Simulation summary

Ge in Si(001) under +4% strain exposed to As at Δμ_As = −0.08 eV was studied in LDA, where its E_surf equals 0.635 J/m^2, its critical Δμ for surface clearing equals -0.849 eV, its average surface stress f equals 1.96 N/m, its phase-boundary distance equals 0.66 eV and its E_segr equals -0.0365 eV.